| Formula | Space group | System | Method | E_sol(Cu) [eV] | Heat of solution of copper at its solubility limit [eV] | Misfit volume of Cu [Å^3] | ΔH_sol(saturation) − ΔH_sol(elemental reference) [eV] |
|---|---|---|---|---|---|---|---|
| VMo₅ | Cmmm | dilute limit of Cu doping | DFT-r2SCAN | 1.32 | 1.32 | -0.9 | 0.00 |